Simulation summary

Task: estimate the hybrid DFT (HSE06) result for a defect pair of Zn at the Al position and Mg at the Al position in AlN (charge 0, spin 1, about Cs symmetry, nucleus: Al with 4 N at 1.84 to 1.92 Å, 3.84 Å from the atom with the most spin, mean of 2 alike) (remark: the isotropic part lacks core polarization).
Answer: isotropic ²⁷Al hyperfine coupling a -12.2 MHz and axial ²⁷Al hyperfine coupling b (A∥ = a + 2b) 0.56 MHz